DFT results

| Crystal | Symmetry | Case | Theory | Remark | Result |
|---|---|---|---|---|---|
| Sc2PdSi2 | C2/m, No. 12 | uniaxially strained by +2.4% along [001], zero transverse strain | HSE | doubtful: the average over energy may be far from the value at the Fermi level itself, and can even change the other way | N(E) within ~0.2 eV of E_F 0.559 states/eV per atom |
| Heusler CeAu2In | - | - | AM05 | - | N(E) within ~0.2 eV of E_F 1.586 states/eV per atom; spin polarisation in the vicinity of the Fermi level 50.49 %; maximum site-projected spin moment 0.490 Bohr magnetons |
| Cs2LiVI6 | P-3m1, No. 164 | - | PBEsol+SOC | - | N(E) within ~0.2 eV of E_F 0.686 states/eV per atom; maximum site-projected spin moment 1.983 Bohr magnetons; magnitude of the largest atomic orbital magnetic moment 0.110 Bohr magnetons |
| Hf3VMoC5 | Cm, No. 8 | - | r2SCAN+SOC | - | N(E) within ~0.2 eV of E_F 0.303 states/eV per atom |
| TaZn7 | Fm-3m | +3% uniaxial strain along [111] | r²SCAN | - | N(E) within ~0.2 eV of E_F 0.257 states/eV per atom; uniaxial tensile stress (negative in compression) 4.368 GPa |
| Fe2Pd7 | P-62m | - | optPBE-vdW | - | N(E) within ~0.2 eV of E_F 0.735 states/eV per atom; spin polarisation in the vicinity of the Fermi level -42.98 %; maximum site-projected spin moment 3.154 Bohr magnetons |
| TiPt2SSe5 | P3m1, No. 156 | +2% biaxial strain parallel to (0001) | r2SCAN+D3(BJ) | - | N(E) within ~0.2 eV of E_F 0.181 states/eV per atom; E_strain 8.426 meV/atom; mean in-plane stress (negative in compression) 3.186 GPa |
| Ag2Al3 | P-3m1, No. 164 | - | r2SCAN+D3(BJ)+SOC | - | N(E) within ~0.2 eV of E_F 0.251 states/eV per atom |
| V2Se3 | C2/m, No. 12 | uniaxially strained by +1.6% along [010], zero transverse strain | vdW-DF-C09 | doubtful: the average over energy may be far from the value at the Fermi level itself, and can even change the other way | N(E) within ~0.2 eV of E_F 0.448 states/eV per atom |
| HfTa2SiC4 | P3m1, No. 156 | - | LDA | - | N(E) within ~0.2 eV of E_F 0.540 states/eV per atom |
| eta-AuSn4 | Ccce, No. 68 | - | LDA | - | N(E) within ~0.2 eV of E_F 0.445 states/eV per atom |
| Ni2AuIn2 | P3m1, No. 156 | - | r²SCAN | - | N(E) within ~0.2 eV of E_F 0.502 states/eV per atom |